crystal  symmetry  theory  remark  E_mix (ref. Cd5ZnP2As2 and Cd5ZnP2Bi2, both Cmmm) [meV atom⁻¹]
AsBiCd5P2Zn  Amm2, no. 38  PET-OMat-S (machine-learned potential)  doubtful: the cell and its end members may not have kept one structure  -7.988